First-principles data

- amorphous In-Ga-Zn-O (In:Ga:Zn = 3:1:2), O atom (bonded to 2 In and 2 Zn; 3.29 Å from the defect) at an O vacancy holding one H (charge -1; as H on metal; the missing O was bonded to 3 In and 1 Ga; nearest metals In at 2.0 Å, Ga at 2.1 Å, In at 2.2 Å, In at 2.2 Å and Zn at 3.3 Å): r2SCAN (remark: such values missed their lab check; a learned potential made the glass; it may ionize in a larger cell; metals trap two of the electrons, and in HSE06 such forms are almost never as stable as charge +1) ¹⁷O quadrupole coupling C_Q (eQV_zz/h) 2.39 MHz, EFG tensor asymmetry 0.65
- amorphous indium-gallium oxide (1:2 In:Ga), O atom (bonded to 2 In and 1 Ga; 2.34 Å from the defect) at an O vacancy holding one H (charge -1; as H on metal; the missing O was bonded to 1 In and 2 Ga; nearest metals Ga at 1.5 Å, In at 1.6 Å, Ga at 2.3 Å, Ga at 3.3 Å and In at 3.4 Å): r2SCAN (remark: not checked against measurements; a learned potential made the glass; metals trap two of the electrons, and in HSE06 such forms are almost never as stable as charge +1; without the cell's charged background, about 0.2 eV higher per unit of positive charge; with the core hole its sign may differ) initial-state chemical shift of the O 1s binding energy from its mean in the defect-free film -0.23 eV, defect-induced initial-state shift in the O 1s binding energy of the same atom 0.07 eV
- Al2Sc (Fd-3m, no. 227), self-supporting film (orientation (100), thickness 1.07 nm), 11-layer slab, both surfaces Al-terminated, T = 300 K, transport along the lower-conductance in-plane <110> direction: r2SCAN (remark: not checked against measurements) width-normalised ballistic conductance for a chemical potential shift of -0.2 eV 4.68 G₀/nm, width-normalised ballistic conductance for a chemical potential shift of -0.1 eV 5.10 G₀/nm, width-normalised ballistic conductance for a chemical potential shift of +0.1 eV 5.13 G₀/nm, width-normalised ballistic conductance for a chemical potential shift of +0.2 eV 5.85 G₀/nm
- amorphous In-Zn oxide (In:Zn = 5:1), O atom (bonded to 2 In and 1 Zn; 3.56 Å from the defect) at interstitial H (charge -1; as a hydroxyl; nearest metals Zn at 2.2 Å, In at 2.4 Å, In at 2.5 Å, In at 2.7 Å and In at 3.1 Å): r2SCAN (remark: such values missed their lab check; a learned potential made the glass; the structure isn't a minimum in HSE06; it may ionize in a larger cell; metals trap two of the electrons, and in HSE06 such forms are almost never as stable as charge +1; includes a lasting rearrangement of the glass) ¹⁷O quadrupole coupling C_Q (eQV_zz/h) 5.56 MHz, EFG tensor asymmetry 0.63
- amorphous InGaZnO4 with a surface OH density of 6.9 nm⁻², band of the O-H stretch of hydrogen-bonded OH bonded to In and Zn (one mode per cell) at the reacting site before the step O-H* + AlMe3 → O-AlMe2* + CH4, 1.2 nm² supercell: r2SCAN+rVV10 (remark: such values missed their lab check in r2SCAN+rVV10; one small patch, and a learned potential made the glass) harmonic frequency 3684 cm-1, harmonic wavenumber with deuterium substituted for hydrogen 2683 cm-1
- isolated Sc atom on a suspended pristine 1T-HfS2 monolayer: RPBE on r2SCAN+rVV10 geometries (remark: not checked against measurements; assumes that the spin changes freely) Eb for penetration through the sheet, from the landing site 2.99 eV
- H transport along the Σ11 (113)/[1-10] symmetric tilt grain boundary in face-centred cubic Cu: PBEsol (remark: the same calculation in r2SCAN missed its lab check) [1-10] diffusion activation energy, migration plus any defect formation 0.34 eV, [33-2] diffusion activation energy, migration plus any defect formation 0.38 eV, minimum activation energy over directions, referenced to bulk diffusion -0.06 eV, Qgb,min − Q_bulk + E_seg -0.17 eV
- rutile-structured SnO2 (110) surface without adsorbates, etch step Br2(g) → Br (on 1 O) + Br (on 1 Sn) (Br2 breaking its Br-Br bond), 1.29 nm² supercell: r2SCAN+rVV10 (remark: may be too low, as electrons may enter the slab's coarsely sampled conduction band; sensitive to the slab's thickness; so low a frequency is only rough) lower-bound value of the transition structure's imaginary frequency 68 cm-1
- W monomer at a close-packed step on Nb(110): r2SCAN+rVV10 (remark: the adatom is metastable, as it's lower once it enters or rearranges the surface; the program warned about an electronic state; the slab's magnetism may be an artefact) energy change for attachment to the step from the lower terrace, relative to the terrace site -1.292 eV
- V_Ga near the interface of SiO2 on polar Al0.25Ga0.75N surfaces, 0.8 Å into the Al0.25Ga0.75N from interface 1, the metal face, (0001), of Al0.25Ga0.75N against SiO2, at a site bonded to 3 N + 1 O: HISS (remark: one site in one model; shallow levels aren't counted; the defect moves or rebonds away from this site; includes a wider rearrangement of the stack) preferred charge state in the p-type limit (Fermi level at the Al0.25Ga0.75N VBM) 4 e, equilibrium charge state with EF at the conduction band edge of Al0.25Ga0.75N -3 e
- α-cristobalite SiO2(101) with 4.9 single silanols per nm², surface O atom (bonded to H and Si, and to In of the adsorbate; donating an H bond to O; 0.1 Å below the adsorbate-free surface's top heavy atom) beside intact adsorbed InBr3, coverage 0.61 per nm²: HSE06 ΔSCF on r2SCAN+rVV10 geometries (remark: its lab check passed, but had no case like this) O 1s core ionization energy (relative to the vacuum level of the surface with no adsorbate, calibrated using one experimental peak) 539.29 eV, EB(O 1s) − EB(substrate O 1s) 1.34 eV
- AlN (P63mc), ordered alloy with O on 1 of 8 N sites, wurtzite structure, neutral Al8N7O cell of symmetry Cm, in shear on (10-10) along [-12-10], other stresses relaxed: r2SCAN (remark: the cell distorts with no load, and only one orientation of that was followed) energy increase ΔE relative to the unsheared crystal at 21% shear strain 141.8 meV atom⁻¹, energy increase ΔE relative to the unsheared crystal at 22.6% shear strain 160.8 meV atom⁻¹, energy increase ΔE relative to the unsheared crystal at 24.5% shear strain 183.2 meV atom⁻¹
- the reaction SiIOC(CH3)(CHC(CH3)(O))* → SiOC(CH3)(CHC(CH3)(O))* + I* on Ni/Si-terminated NiSi(010) (axes b < a < c): rev-vdW-DF2 (remark: not checked against measurements) reaction energy at infinite separation of the adsorbed species 0.06 eV
- hydroxylated α-Al2O3(0001) with 15.3 bridging OH per nm², reaction O-WF5* + H2O → O-WF4(OH)* + HF (co-reactant's ligand exchange; following O-H* + WF6 → O-WF5* + HF; the grafted W is bonded to one O of the surface), 1.37 nm² surface cell: r2SCAN+rVV10 slab HOMO energy vs. vacuum before reaction -6.95 eV, slab LUMO energy relative to vacuum before the reaction step -4.42 eV, Δμ⊥ per cell (TS minus unreacted surface, positive toward vacuum) -0.17 e Å
- anatase TiO2 co-doped with 4 Mg and 8 Sb on Ti sites per 12 formula units, Cm symmetry, lowest in energy of the configurations tested, zero-stress cell, axes as in ideal anatase (a ≤ b), single domain at constant strain and 0 K: PBEsol (remark: the same calculation in r2SCAN+rVV10 missed its lab check; the gap is narrow, which makes responses unsure) mean static relative permittivity 9.60, static κ along the a axis 10.3, total (electronic + ionic) dielectric constant along b 10.0, total (ionic + electronic) dielectric constant in the c direction 8.45
- monoclinic HfO2 (P21/c, no. 14), N–Ta complex (N_O–Ta_Hf), O site in a shell of 4 Hf, mean radius 2.20 Å, charge states -1 and -2 with net moments of 1 μB and 2 μB respectively: HSE06 (remark: the pair isn't bound at some charges) mass-weighted structural difference ΔQ = (Σ mi ΔR_i²)^½ between charge states -1 and -2 1.36 amu^½ Å, maximum atomic displacement between charge states -1 and -2 0.09 Å